Computed values

With r2SCAN+rVV10, we obtain for the band of the bend of OH bonded to Si (the lower in wavenumber of 2 such; one mode per cell) at the reacting site before the step O-Ru(C5H5)* + H2O → O-Ru(OH)* + CpH (earlier: RuCp2 binds at O-H and loses Cp as CpH) on Q³ α-cristobalite SiO2(101) surface (4.9 SiOH nm⁻²) (1.6 nm² surface cell) (remark: such values missed their lab check in r2SCAN+rVV10) a harmonic wavenumber of 986 cm-1. With r2SCAN+rVV10, we obtain for the band of the antisymmetric C-H stretch of CH2 bonded to C and Ga (mixed with the antisymmetric C-H stretch of CH3 bonded to C; one mode per cell) at the reacting site after the step O-H* + GaEt3 → O-GaEt2* + C2H6 on hydroxylated (-111)-oriented monoclinic HfO2 surface with 2.3 × 10¹⁴ terminal and 2.3 × 10¹⁴ bridging OH per cm² (1.3 nm² surface cell) (remark: such values missed their lab check in r2SCAN+rVV10; the product may have lower forms) a harmonic wavenumber of 3041 cm-1, a Morse-estimated fundamental ν01 of 2907 cm-1 and a harmonic vibrational frequency upon H-to-D isotopic substitution of 2251 cm-1. With PBEsol, we obtain for the band of the Si-O stretch of O bonded to Hf and Si (mixed with the Hf-O stretch of O bonded to Hf and Si; one mode per cell) at the reacting site after the step O-H* + HfCl4 → O-HfCl3* + HCl on β-Si3N4(0001) (OH: 6.0 nm⁻², NH: 6.0 nm⁻²) (1.5 nm² surface cell) (remark: such values missed their lab check in r2SCAN+rVV10; the product may have lower forms) a harmonic wavenumber of 988 cm-1.